DFT results

We ran PBEsol on GaGeP in P3m1, #156 and found that its V/N is 21.0 Å³ per atom.
When WTi2S6 in C2/m, #12 is calculated with rev-vdW-DF2, the V/N is 18.8 Å³ per atom.
When MgPb3S4 in R-3m is calculated with vdW-DF2, the V/N is 26.6 Å³ per atom.
When Zn2CdMg4STe6 in Cm, #8 is calculated with PET-MAD-S 1.6 (machine-learned potential), the V/N is 30.6 Å³ per atom.